DFT results

an O vacancy with added 2 F near the interface of amorphous SiO2 on amorphous InGaZnO4 (model 2), 6.6 Å into the amorphous InGaZnO4 from interface 1 by HSE06 hybrid DFT (remark: one site in one model; shallow levels aren't counted) → charge state stable throughout the band gap of amorphous InGaZnO4 0.00 e
oxygen vacancy near the a-Al2O3/a-InGaZnO4 interface, 2.0 angstroms inside the Al2O3 (amorphous) from interface 2 by HSE06 hybrid DFT (remark: one site in one model; shallow levels aren't counted; a lower structure may be missing) → charge state stable throughout the band gap of amorphous InGaZnO4 2 e
W_Ga with added H near the a-HfO2/a-InGaZnO4 interface, 2.8 angstroms inside the InGaZnO4 (amorphous) from interface 1 by HSE06 hybrid DFT (remark: one site in one model; shallow levels aren't counted; includes a wider rearrangement of the stack) → charge state stable throughout the band gap of amorphous InGaZnO4 4 e